Calculated properties

rev-vdW-DF2 predicts that Br<sub>2</sub>Ge<sub>3</sub>I<sub>4</sub> (P-3m1) (-2% biaxial strain in the (0001) plane) has an energy relative to the unstrained structure of 4.233 meV/atom and an average in-plane normal stress (+ tensile, − compressive) of -1.011 GPa. GGA-PBEsol predicts that CaSi<sub>2</sub>Tl<sub>2</sub> (P4mm) (+1% biaxial strain in the (110) plane, other dimensions held) has an energy relative to the unstrained structure of 1.385 meV/atom and an average in-plane normal stress (+ tensile, − compressive) of 0.779 GPa. GGA-PBEsol predicts that C<sub>7</sub>Si (P-43m) (+2% biaxial strain in the (001) plane) has an energy relative to the unstrained structure of 12.83 meV/atom and an average in-plane normal stress (+ tensile, − compressive) of 15.25 GPa. PET-OMat-S (machine-learned potential) gives GeNi<sub>2</sub>Pt<sub>2</sub>Si<sub>3</sub> (Pm) (+0.8% biaxial strain in the (100) plane) an energy relative to the unstrained structure of 0.957 meV/atom and an average in-plane normal stress (+ tensile, − compressive) of 1.295 GPa. PBE+D3(BJ) predicts that an isolated sheet of CdCl<sub>4</sub>Mg (+3.2% biaxial strain in its plane) has an energy relative to the unstrained structure of 10.18 meV/atom and an avg. in-plane σ<sub>2D</sub> (tension > 0) of 1.284 N/m. MACE-MPA-0 (machine-learned potential) predicts that MnFe2 (C2/m) (+2.4% uniaxial strain along [001], other dimensions held) has an energy relative to the unstrained structure of 4.934 meV/atom and a σ (uniaxial, tension positive) of 5.764 GPa. MACE-MPA-0 (machine-learned potential) predicts that BaCo2CN (Fmmm) (+3% biaxial strain in the (001) plane, other dimensions held) has an energy relative to the unstrained structure of 30.16 meV/atom and an average in-plane normal stress (+ tensile, − compressive) of 8.852 GPa. GGA-PBE gives HfO<sub>8</sub>TiZr<sub>2</sub> (I-4) (+1.5% biaxial strain in the (110) plane, other dimensions held) an energy relative to the unstrained structure of 4.873 meV/atom and an average in-plane normal stress (+ tensile, − compressive) of 4.815 GPa. MACE-MPA-0 (machine-learned potential) predicts that CdSe<sub>3</sub>TeZn<sub>3</sub> (Cm) (-1.2% uniaxial strain along [010]) has an energy relative to the unstrained structure of 0.610 meV/atom and a σ (uniaxial, tension positive) of -0.611 GPa. PBE+D3(BJ) gives BiSbSeTe<sub>2</sub> (Cm) (-2% biaxial strain in the (001) plane) an energy relative to the unstrained structure of 4.626 meV/atom and an average in-plane normal stress (+ tensile, − compressive) of -1.231 GPa. PET-OMat-S (machine-learned potential) gives Cl<sub>4</sub>MnNi (Cmmm) (+2.25% shear strain between [001] and [010]) an energy relative to the unstrained structure of 0.695 meV/atom and a shear stress τ of 0.478 GPa. GGA-PBE predicts that GeSi<sub>2</sub>Sn<sub>3</sub> (P3m1) (+1% biaxial strain in the (10-10) plane) has an energy relative to the unstrained structure of 1.631 meV/atom and an average in-plane normal stress (+ tensile, − compressive) of 1.062 GPa.